Computed values

Crystal & Space group & System & Theory & Mo magnetic moment [μB] \\
\hline
copper (Cu) & Fm-3m & Mo impurity on the (111) surface, unreconstructed vicinal (557), A-type steps, 12.4 Å terraces, Mo substituting for a mid-terrace surface Cu atom, one per 7.6 Å of step length & DFT (PBEsol) & 0.0 \\